First-principles data

MgZn2Se3 in P3m1 by PBEsol => bulk elastic modulus 59 GPa
ordered ZnS$_{0.6}$Te$_{0.4}$ in #160 by Stillinger-Weber (force field) => bulk elastic modulus 104 GPa
SrAu2GaSn in Imm2 by r²SCAN => bulk elastic modulus 64 GPa
Fe2CoPt6Ni3 in C2/m by EAM (force field) => bulk elastic modulus 216 GPa
AcLuS$_{3}$ in #63 by HISS => bulk elastic modulus 79 GPa
LaW$_{2}$Al$_{4}$ in #139 by HSE06 => bulk elastic modulus 144 GPa
CaPtNiSi2 in I-4m2 by PET-OMat-S (machine-learned potential) => bulk elastic modulus 112 GPa
SnGe12Si3 in P3m1 by PET-MAD-S 1.6 (machine-learned potential) => bulk elastic modulus 65 GPa
TiMoSSe$_{3}$ in #156 by LDA => bulk elastic modulus 52 GPa
CdGa$_{2}$SiAs$_{4}$ in #121 by PBEsol => bulk elastic modulus 68 GPa
V3Ta2MoC6 in P4mm by PBEsol => bulk elastic modulus 325 GPa
Li$_{2}$HgGeS$_{2}$Se$_{2}$ in #5 by PBEsol => bulk elastic modulus 40 GPa
CaZnBi in #139 by PBEsol => bulk elastic modulus 44 GPa
PtCo$_{2}$Cu$_{3}$ in #187 by MACE-MPA-0 (machine-learned potential) => bulk elastic modulus 163 GPa
ordered HfSn$_{0.5}$Ge$_{0.5}$O$_{4}$ in #65 by r²SCAN => bulk elastic modulus 230 GPa
ScHfIrAg in #216 by HSE06 => bulk elastic modulus 153 GPa